Nb₃IrN (space group Cmcm) | r2SCAN | R at λ = 450 nm 55 % | R at λ = 550 nm 56 % | R at λ = 633 nm 59 % | R at λ = 650 nm 59 %
NaLiMgO₂ (space group P3m1) | r2SCAN | electron effective mass m* 0.42 m_e